Calculated properties

compound & symmetry & functional & remark & result \\
\hline
Cl5 Cu1 Rb3 & Ibam & r2SCAN+rVV10 & - & elastic constant C11 23.5 GPa; elastic constant C12 8.7 GPa; elastic constant C13 14.3 GPa; elastic constant C22 28.4 GPa; elastic constant C23 12.5 GPa; elastic constant C33 28.2 GPa \\
In4 Rh5 Sn1 & P4/mmm & r²SCAN & - & elastic constant C11 250 GPa; elastic constant C12 109 GPa; elastic constant C13 150 GPa; elastic constant C33 201 GPa; elastic constant C44 71.0 GPa; elastic constant C66 65.3 GPa \\
AgZr2TeO8 & C2/m & r²SCAN & - & elastic constant C11 415 GPa; elastic constant C12 22.2 GPa; elastic constant C13 134 GPa; elastic constant C22 352 GPa; elastic constant C23 150 GPa; elastic constant C33 355 GPa \\
Al5 Cu3 La2 & Ibam & r²SCAN & - & elastic constant C44 67.5 GPa; elastic constant C55 64.4 GPa; elastic constant C66 58.9 GPa \\
C₉H₁₃NO₆S & P2₁ & r2SCAN+rVV10 & - & elastic constant C44 6.2 GPa; elastic constant C55 5.8 GPa; elastic constant C66 11.6 GPa; elastic constant C15 -0.4 GPa; elastic constant C25 2.1 GPa; elastic constant C35 5.6 GPa \\
Pd2BiTe & P-6m2 & r²SCAN & - & elastic constant C11 136 GPa; elastic constant C12 96.1 GPa; elastic constant C13 76.3 GPa; elastic constant C33 153 GPa; elastic constant C44 30.3 GPa \\
ordered Ge₀.₃₁₂₅Si₀.₆₈₇₅ & P1 & r²SCAN & - & elastic constant C11 184 GPa; elastic constant C12 37.5 GPa; elastic constant C13 46.1 GPa; elastic constant C22 191 GPa; elastic constant C23 39.5 GPa; elastic constant C33 182 GPa \\
Cu2 La2 O5 & C2/c & r²SCAN & - & elastic constant C46 2.0 GPa \\
In1 Mn1 S3 Y1 & Cmcm & r²SCAN & elastically unstable & elastic constant C11 75.0 GPa; elastic constant C12 15.9 GPa; elastic constant C13 17.1 GPa; elastic constant C22 32.1 GPa; elastic constant C23 13.1 GPa; elastic constant C33 88.9 GPa \\
Cu1 Ir1 La2 Mg4 & Amm2 & r²SCAN & - & elastic constant C11 77.4 GPa; elastic constant C12 56.4 GPa; elastic constant C13 31.6 GPa; elastic constant C22 72.5 GPa; elastic constant C23 47.4 GPa; elastic constant C33 98.8 GPa \\
Ca2 O8 Ru3 & C2/m & r²SCAN & - & elastic constant C44 45.8 GPa; elastic constant C55 50.0 GPa; elastic constant C66 29.7 GPa; elastic constant C15 -1.6 GPa; elastic constant C25 1.8 GPa; elastic constant C35 -6.5 GPa \\
Al1 B2 Fe1 O6 & R-3 & r2SCAN+U & - & elastic constant C15 -9.1 GPa \\
K1 O8 Pr1 S2 & P-1 & r²SCAN & - & elastic constant C11 83.4 GPa; elastic constant C12 31.3 GPa; elastic constant C13 41.5 GPa; elastic constant C22 106 GPa; elastic constant C23 32.1 GPa; elastic constant C33 68.9 GPa \\
Fe1 In1 Pd4 & C2/m & r²SCAN & - & elastic constant C46 -18.3 GPa \\
ordered Zr₀.₅Ti₀.₅S₃ & Pm & r2SCAN+rVV10 & - & elastic constant C44 20.4 GPa; elastic constant C55 10.1 GPa; elastic constant C66 33.2 GPa; elastic constant C15 -0.3 GPa; elastic constant C25 0.7 GPa; elastic constant C35 1.7 GPa \\
čejkaite (tetrasodium uranyl tricarbonate) & Cc & r²SCAN & - & elastic constant C11 98.0 GPa; elastic constant C12 37.6 GPa; elastic constant C13 20.0 GPa; elastic constant C22 101 GPa; elastic constant C23 19.1 GPa; elastic constant C33 65.1 GPa \\
Pd4 Pt1 Ti1 & Cmmm & r²SCAN & - & elastic constant C11 266 GPa; elastic constant C12 168 GPa; elastic constant C13 169 GPa; elastic constant C22 270 GPa; elastic constant C23 158 GPa; elastic constant C33 270 GPa \\
As3 Au2 La2 & C2/m & r²SCAN & - & elastic constant C46 -5.0 GPa \\
Au2 Mg4 Sr1 & P4₂/mnm & r²SCAN & - & elastic constant C11 71.9 GPa; elastic constant C12 36.9 GPa; elastic constant C13 47.5 GPa; elastic constant C33 80.3 GPa; elastic constant C44 36.9 GPa; elastic constant C66 25.9 GPa \\
Mg11 Rh2 & I-43m & r²SCAN & - & elastic constant C11 103 GPa; elastic constant C12 34.1 GPa; elastic constant C44 27.9 GPa \\
Fe1 Ir2 Ni4 & C2/m & r²SCAN & - & elastic constant C46 4.3 GPa \\
NpPS4 & I41/acd & r²SCAN & - & elastic constant C11 55.2 GPa; elastic constant C12 28.3 GPa; elastic constant C13 25.6 GPa; elastic constant C33 87.2 GPa; elastic constant C44 22.9 GPa; elastic constant C66 17.7 GPa \\
C₃H₁₄FInN₂O₆P₂ & P-1 & r2SCAN+rVV10 & - & elastic constant C44 14.3 GPa; elastic constant C55 20.2 GPa; elastic constant C66 16.1 GPa; elastic constant C14 -1.8 GPa; elastic constant C15 -9.0 GPa; elastic constant C16 -6.7 GPa \\
Ba2 Cu2 O10 Pt1 Sr1 Y2 & C2/m & r²SCAN & - & elastic constant C11 252 GPa; elastic constant C12 78.1 GPa; elastic constant C13 91.3 GPa; elastic constant C22 232 GPa; elastic constant C23 54.5 GPa; elastic constant C33 147 GPa \\
F8 Mn1 Y2 & C2/m & r2SCAN+U & - & elastic constant C46 9.5 GPa \\
C₁₂H₁₀Li₂N₄O₁₀ & P2₁/m & r2SCAN+rVV10 & - & elastic constant C11 35.9 GPa; elastic constant C12 13.9 GPa; elastic constant C13 22.3 GPa; elastic constant C22 104 GPa; elastic constant C23 31.6 GPa; elastic constant C33 50.4 GPa \\
Ag1 Pd6 V1 & P4/mmm & r²SCAN & - & elastic constant C11 210 GPa; elastic constant C12 159 GPa; elastic constant C13 147 GPa; elastic constant C33 213 GPa; elastic constant C44 83.3 GPa; elastic constant C66 96.2 GPa \\
Ba1 Ga2 Ge2 Sr2 & Immm & r²SCAN & - & elastic constant C44 31.2 GPa; elastic constant C55 29.3 GPa; elastic constant C66 36.9 GPa \\
TaSbF10 & P-1 & r2SCAN+rVV10 & - & elastic constant C11 53.5 GPa; elastic constant C12 13.2 GPa; elastic constant C13 3.4 GPa; elastic constant C22 36.6 GPa; elastic constant C23 5.8 GPa; elastic constant C33 26.1 GPa \\
Ag4 Ga2 Zn5 & P2/m & r²SCAN & - & elastic constant C11 160 GPa; elastic constant C12 57.6 GPa; elastic constant C13 75.5 GPa; elastic constant C22 138 GPa; elastic constant C23 57.0 GPa; elastic constant C33 148 GPa \\
Nb1 Se6 Zr2 & C2/m & r2SCAN+rVV10 & - & elastic constant C46 18.7 GPa \\
Cu1 La1 N4 Zr2 & Cmcm & r²SCAN & - & elastic constant C44 119 GPa; elastic constant C55 95.6 GPa; elastic constant C66 91.6 GPa \\